HgCd2Se2S (space group Cmc21, No. 36) by HSEsol -> cell volume per atom 26.9 Å³ per atom
(111) Pt6ZnIn surface (space group P4/mmm, No. 123) by DFT-r2SCAN -> E_surf 1.64 J/m^2